DFT results

[r2SCAN] Ga3Bi [P63/mmc] (remark: doubtful: it includes the strain energy of another functional's geometry): E_f = 0.21 eV atom⁻¹
[r2SCAN] PtCu4Ga(10-10) surface [P-3m1], 10.8 Å thin film: surface energy = 1.36 J m-2
[HSE06] RhPdAs, (100)-oriented slab, approximately 8 Å thick, indexed in the unit cell of the ordered structure: electron work function = 4.61 eV
[PBEsol] Ni2AuIn(10-10) surface [P6mm], 14.6 Å thin film: average DOS within approximately ±0.2 eV of the Fermi level = 0.731 states/eV per atom